GGA-PBEsol run on InGaPoSe2 (space group Cc) finished: mean distance d_avg of the 2 nearest atoms from the Po site = 2.746 Å